DFT results

Crystal; Space group; Functional; Remark; Lowest q = 0 optical phonon frequency ν_opt (minus sign if imaginary) [cm^-1]
WNi8; I4/mmm; PET-OMat-S (machine-learned potential); -; 146.6
tetragonal Fe5Ge3; I4/mcm; SevenNet-l3i5 (machine-learned potential); -; 60.34
monoclinic PbSn4O9; C2; MACE-MPA-0 (machine-learned potential); -; 33.62
orthorhombic Pt2GaSn; Fdd2; r2SCAN; -; 48.25
monoclinic SnAu2SbBi2; Cm; PET-OMAD-S (machine-learned potential); doubtful; 29.99
rhombohedral Nb3Sb2; R-3m; PBEsol; -; 58.48
Nb8Ga; I4/mmm; PET-OMAD-S (machine-learned potential); -; 73.53
MnPt2Co; I4/mmm; PBEsol; not the ground state; 86.95